Simulation summary

Task: estimate the SCAN result for Nb4AlC3 in P63/mmc, no. 194.
Answer: cell volume per atom 12.9 Å³ per atom